Computed values

bare RuAl(110), surface Ru atom (bonded to 2 H, 6 Al and 4 Ru; 0.1 Å above the adsorbate-free surface's top heavy atom) beside intact adsorbed H2, coverage 1.00 per nm² by PBEsol ΔSCF on r²SCAN+rVV10 geometries (remark: its lab check passed, but had no case like this; partly dissociated, with a bond stretched by over 18%; its calibration, in a metal, may not carry over) -> Ru 3d5/2 BE (vs. E<sub>F</sub>, one-point calibration to experiment) 279.00 eV
Ru(0001) with 1 ML of H in fcc sites, surface Ru atom (bonded to 2 H and 9 Ru; level with the adsorbate-free surface's top heavy atom; one of 2 alike) beside reacted 3-hexyne (turned into C6H11 (with H from the slab, on H and Ru)), coverage 0.99 per nm² by r²SCAN ΔSCF on r²SCAN+rVV10 geometries (remark: its lab check passed, but had no case like this; other products may be lower) -> Ru 3d5/2 BE (vs. E<sub>F</sub>, one-point calibration to experiment) 279.70 eV, Ru 3d5/2 relative binding energy (substrate line set to zero) -0.29 eV, Ru 3d5/2 initial-state shift vs. the substrate line -0.22 eV, core-hole screening contribution to the Ru 3d5/2 BE shift relative to the substrate signal -0.07 eV